Task: estimate the RPBE//r2SCAN+rVV10 result for the reaction O-VCl3* + H2O + H2O → O-VCl2(OH)* + HCl + H2O (co-reactant's ligand exchange; following O-H* + VCl4 → O-VCl3* + HCl; the grafted V is bonded to one O and one OH of the surface) on silanol-terminated SiO2(101) in the α-cristobalite structure, αOH = 4.9 OH/nm² (single silanols only) (surface cell area 1.63 nm²) (remark: r2SCAN+rVV10 missed its lab check on barriers).
Answer: activation barrier relative to the adsorbed state 0.82 eV, saddle-point energy relative to the separated reactants -0.10 eV, reverse activation energy from the adsorbed products 0.05 eV and Ea,overall incl. desorption (largest energy increase from any state to a later one) 0.87 eV